Simulation summary

compound & space group & case & method & remark & b(⁹¹Zr) (axial hf coupling, A∥ = a + 2b) [MHz] \\
\hline
monoclinic ZrO2 & P2_1/c & F_O–Y_Zr, charge +1, spin 1/2, on the O site with 3 Zr at a mean 2.09 Å, about C1 symmetry, nucleus: Zr with 7 O at 2.06 to 2.27 Å, 4.3 Å from the atom with the most spin & DD-PBE0 on HSE06 geometries & the isotropic part lacks core polarization & -0.50 \\